TaRh$_6$Pt$_5$ (No. 65), neutral platinum vacancy defect (VPt) (site 2 of 3), supercell of 36 atoms
functional: r2SCAN meta-GGA
N(E) within ~0.4 eV of E$_F$: 1.096 states/eV per atom

Zr3Pd2In (P4/mmm), neutral Pd-on-In antisite, 24-atom cell
functional: AM05
N(E) within ~0.4 eV of E$_F$: 1.033 states/eV per atom

Sc$_6$P$_2$As$_3$Sb (No. 2), substitutional silicon on the arsenic site (SiAs) (site 1 of 2), 1 of 9 replaced
functional: HSE06 hybrid DFT
N(E) within ~0.4 eV of E$_F$: 0.121 states/eV per atom

Ba$_2$MnReO$_6$ (No. 139), neutral barium vacancy defect (VBa), supercell of 30 atoms
functional: r2SCAN meta-GGA
N(E) within ~0.4 eV of E$_F$: 0.290 states/eV per atom
degree of spin polarisation around E$_F$: -42.11 %
total magnetic moment per cell: 12.78 Bohr magnetons
maximum site-projected spin moment: 4.327 Bohr magnetons

NbCo (No. 51)
functional: HSE12s+SOC
remark: doubtful: the cells may be in different spin or electronic states, so their differences needn't come from the stated change
N(E) within ~0.4 eV of E$_F$: 0.652 states/eV per atom

PtSeTe (No. 156), neutral tellurium vacancy defect (VTe) (site 1 of 5), supercell of 45 atoms
functional: r²SCAN+D3(BJ)
N(E) within ~0.4 eV of E$_F$: 0.330 states/eV per atom

TiAuIn$_2$ (No. 123), neutral antisite indium on the gold sublattice (InAu), supercell of 32 atoms
functional: DFT (PBEsol)
N(E) within ~0.4 eV of E$_F$: 0.498 states/eV per atom

Co$_2$Hf$_3$Si$_4$ (No. 12), neutral cobalt vacancy defect (VCo), supercell of 27 atoms
functional: OFR2
N(E) within ~0.4 eV of E$_F$: 0.519 states/eV per atom

Mo2Si3C5 (Imm2)
functional: DFT (PBEsol)
N(E) within ~0.4 eV of E$_F$: 0.405 states/eV per atom

BaIrGa2 (P63/mmc)
functional: HSE06 hybrid DFT
N(E) within ~0.4 eV of E$_F$: 0.564 states/eV per atom

V$_4$N$_2$PAs (No. 187), substitutional oxygen on the nitrogen site (O$_{\mathrm{N}}$), 1 of 8 replaced
functional: DFT (PBEsol)
N(E) within ~0.4 eV of E$_F$: 0.748 states/eV per atom

AuCu$_4$Si (No. 12), neutral antisite copper on the gold sublattice (CuAu), supercell of 24 atoms
functional: MS-B86bl
remark: doubtful
N(E) within ~0.4 eV of E$_F$: 0.345 states/eV per atom

TiCo$_2$Ni (No. 123)
functional: r²SCAN+rVV10
remark: doubtful
N(E) within ~0.4 eV of E$_F$: 0.519 states/eV per atom
degree of spin polarisation around E$_F$: -82.98 %
maximum site-projected spin moment: 1.337 Bohr magnetons

Y$_6$BiP$_2$Te$_3$ (No. 2), substitutional gadolinium on the yttrium site (GdY) (next to 1 Bi, 2 P and 3 Te), 1 of 18 replaced
functional: DFT (PBEsol)
N(E) within ~0.4 eV of E$_F$: 0.419 states/eV per atom
degree of spin polarisation around E$_F$: -21.64 %
total magnetic moment per cell: 6.923 Bohr magnetons
maximum site-projected spin moment: 6.914 Bohr magnetons

Ti2CrIr (Fm-3m), Ag substituting for Ir, 1 in 8
functional: MVS
N(E) within ~0.4 eV of E$_F$: 0.701 states/eV per atom
degree of spin polarisation around E$_F$: -59.66 %
total magnetic moment per cell: 7.234 Bohr magnetons
maximum site-projected spin moment: 2.101 Bohr magnetons

Rh$_3$Co$_7$ (No. 187), substitutional ruthenium on the cobalt site (RuCo) (site 2 of 4), 14.3% Ru substitution
functional: HSE06 hybrid DFT
N(E) within ~0.4 eV of E$_F$: 0.394 states/eV per atom
degree of spin polarisation around E$_F$: -18.86 %
total magnetic moment per cell: 16.04 Bohr magnetons
maximum site-projected spin moment: 2.357 Bohr magnetons